{"formula": "SrS(100) with a V₂C(110) overlayer", "xc": "r2SCAN+rVV10", "closest atomic contact across the interface [Å]": 2.34, "interface dipole potential step ΔV [eV]": 0.855}
{"formula": "Pm-3m ScAl3(100) on Fm-3m NaCl(100)", "xc": "r2SCAN+rVV10", "remark": "this method failed a lab check: work of separation", "W_sep [J m⁻²]": 0.822}
{"formula": "In0.375Ga0.625N/In0.0625Al0.8125Ga0.125N on ZnO(0001)", "xc": "HSE06+SOC", "remark": "this method failed a lab check: barrier for holes", "valence-band offset (first layer minus the second layer) [eV]": 0.678}
{"formula": "ZrSeS on WSSe", "xc": "r2SCAN+rVV10 with HSE06 band edges", "conduction-band offset (top layer minus the bottom layer) [eV]": -1.51}
{"formula": "AlV3O9", "sg": "C2/c", "xc": "DFT-r2SCAN", "bulk modulus B [GPa]": 50}
{"formula": "LiCl(100)/InSe(0001) [P6₃/mmc] stack, lattice match 2", "xc": "r2SCAN+rVV10 with HSE06 band edges", "valence-band offset (film minus the substrate) [eV]": -2.24, "conduction-band offset (film minus the substrate) [eV]": 4.53}
{"formula": "In₀.₉₃₇₅Ga₀.₀₆₂₅As/GaAs₀.₁₂₅Sb₀.₈₇₅ heterojunction grown on GaSb(001)", "xc": "HSE06+SOC", "conduction-band offset (second layer minus the first layer) [eV]": 0.714, "valence-band offset (first layer minus the second layer) [eV]": -0.517, "calculated band gap Eg of the first layer [eV]": 0.241, "calculated band gap Eg of the second layer [eV]": 0.438}
{"formula": "SnSe(100) [Pnma] with an YSF(0001) overlayer", "xc": "r2SCAN+rVV10", "W_sep [J m⁻²]": 0.307, "closest atomic contact across the interface [Å]": 2.92, "interface dipole potential step ΔV [eV]": 1.03}
{"formula": "Si(110) with a Ba₄Sb₂O(001) overlayer, lattice match 3", "xc": "r2SCAN+rVV10", "W_sep [J m⁻²]": 0.989, "closest atomic contact across the interface [Å]": 2.63, "interface dipole potential step ΔV [eV]": -2.06}
{"formula": "Pmc21 AlGaN2(010) [wurtzite (10-10)] on C2/c Nb2O5(001), fit 2", "xc": "r2SCAN+rVV10", "W_sep [J m⁻²]": 0.761, "closest atomic contact across the interface [Å]": 1.86, "interface dipole potential step ΔV [eV]": -0.691}
{"formula": "Ti₃Al(0001) with a Sr(0001) overlayer", "xc": "r2SCAN+rVV10", "W_sep [J m⁻²]": 1.84, "closest atomic contact across the interface [Å]": 3.06, "CPD [eV]": -1.61}
{"formula": "Ca₂SnS₄", "sg": "Pnma, orthorhombic", "xc": "DFT-r2SCAN", "mass density [g cm⁻³]": 2.89, "E_compound − E_competing phases [meV atom⁻¹]": 1, "cohesive energy [eV per atom]": 4.36, "expt.": "density = 2.9256 g/cm³ (orthorhombic, calculated from X-ray cell)"}
{"formula": "Mo(110) on top of LiTaO₃(101̄0) (lithium niobate type)", "xc": "r2SCAN+rVV10", "remark": "this method failed a lab check: a work of adhesion's change between two substrates", "W_sep [J m⁻²]": 1.79, "Wad (capped at 2γ_metal) [J m⁻²]": 1.79, "contact angle θ [deg]": 118}
{"formula": "Pa-3 PdAs2(100) on Cmcm CaAg(001)", "xc": "r2SCAN+rVV10", "W_sep [J m⁻²]": 1.94, "closest atomic contact across the interface [Å]": 2.52, "CPD [eV]": 1.91}
{"formula": "NdGaO₃(001) with a ZnSe(110) overlayer", "xc": "r2SCAN+rVV10", "W_sep [J m⁻²]": 1.30, "closest atomic contact across the interface [Å]": 2.00, "interface dipole potential step ΔV [eV]": 0.861}
{"formula": "Pm-3m ScPt3(111) on R-3c Al2O3(0001)", "xc": "r2SCAN+rVV10", "closest atomic contact across the interface [Å]": 2.14, "interface dipole potential step ΔV [eV]": 0.761}
{"formula": "Fm-3m TaC(100) on Fm-3m CoSi2(111)", "xc": "r2SCAN+rVV10", "W_sep [J m⁻²]": 2.38, "closest atomic contact across the interface [Å]": 1.97, "CPD [eV]": -1.53}
{"formula": "CaPdF₆(011̄2) with an AlF₃(101̄1) overlayer", "xc": "r2SCAN+rVV10", "W_sep [J m⁻²]": 0.821, "closest atomic contact across the interface [Å]": 1.82, "interface dipole potential step ΔV [eV]": 1.93}
{"formula": "MgF₂(100) with a Ti₅Si₄(001) overlayer, lattice match 2", "xc": "r2SCAN+rVV10", "closest atomic contact across the interface [Å]": 1.94, "interface dipole potential step ΔV [eV]": -0.812}
{"formula": "BeS(110) with a Co₂Si(100) overlayer", "xc": "r2SCAN+rVV10", "remark": "this method failed a lab check: work of separation", "W_sep [J m⁻²]": 1.58}
{"formula": "CaS(100) with a TaSi₂(0001) overlayer", "xc": "r2SCAN+rVV10", "closest atomic contact across the interface [Å]": 2.63, "interface dipole potential step ΔV [eV]": 1.32}
{"formula": "Ge(111)/Li₂S(111) stack", "xc": "r2SCAN+rVV10 with HSE06 band edges", "valence-band offset (film minus the substrate) [eV]": 1.33, "conduction-band offset (film minus the substrate) [eV]": -2.32}
{"formula": "cubic ZnS(110) with a Ni₃C(101̄4) overlayer", "xc": "r2SCAN+rVV10", "closest atomic contact across the interface [Å]": 2.12, "interface dipole potential step ΔV [eV]": -0.667}
{"formula": "Ca3Au on amorphous Al2O3", "xc": "DFT-r2SCAN", "remark": "a learned potential made the glass; this method failed a lab check: effective work function on HfO₂", "Φm,eff [eV]": 3.26}